Calculated properties

* N2H9InP2O8 [Fdd2], electrons: HSE06 + spin-orbit coupling highest power factor over relaxation time (300 K) 2.8 ×10¹⁰ W/(m K² s), highest power factor over relaxation time (600 K) 7.8 ×10¹⁰ W/(m K² s), highest power factor over relaxation time (900 K) 14 ×10¹⁰ W/(m K² s)